Calculated properties

When InCu₂ScO₄ [P-3m1] is calculated with GW (G0W0 from PBE), the calculated band gap Eg is 1.59 eV.